Calculated properties

Calculations on hexagonal Sc3Au2In3 [P-62m] with r2SCAN meta-GGA yield a colour CIELAB (L*) of 77, a colour CIELAB (a*) of 1, a colour CIELAB (b*) of 3 and a colour CIELAB (C*) of 3.

Calculations on tetragonal Ba2Au3Al4Ge [P-4m2] with r2SCAN meta-GGA yield a colour CIELAB (L*) of 80, a colour CIELAB (a*) of -2, a colour CIELAB (b*) of 6 and a colour CIELAB (C*) of 6.